DFT results

| Formula | Case | Theory | Remark | E_elec(products) − E_elec(reactants) [eV] | ΔG at 200 °C with each gas at 1 bar [eV] | ΔG at 300 °C with each gas at 1 bar [eV] | ΔG at 400 °C with each gas at 1 bar [eV] |
|---|---|---|---|---|---|---|---|
| the reaction Ru(tmm)(CO)3(g) + 2 N2H4(g) → Ru(s) + 4 HCN(g) + 3 CO(g) + 5 H2(g) | tmm: trimethylenemethane | optB88-vdW//rev-vdW-DF2 | this method missed its lab check, putting depositions too far uphill | 6.58 | -0.94 | -2.20 | -3.47 |
| the reaction Mo(acac)3(g) + 3/2 SiH(CH3)3(g) → Mo(s) + 3 CH3CHCHC(CH3)O(g) + 3/2 SiH2(CH3)2(g) + 3/2 CO2(g) | acac: acetylacetonate | RPBE//rev-vdW-DF2 | this method missed its lab check, putting depositions too far uphill | 2.10 | -1.01 | -1.60 | -2.19 |
| reaction Ir(cod)Cp(g) + 13 HCOOH(g) → Ir(s) + 26 CO(g) + 43/2 H2(g) | cod: 1,5-cyclooctadiene | rev-vdW-DF2 | this method missed its lab check, putting depositions too far uphill | 31.63 | 3.59 | -1.09 | -5.80 |
| reaction Rh(C2H4)2Cp(g) + 10 O2(g) → Rh(s) + 9 CO2(g) + 9/2 H2(g) + 2 H2O(g) | - | rev-vdW-DF2 | this method missed its lab check, putting depositions too far uphill | -41.05 | -43.85 | -44.33 | -44.83 |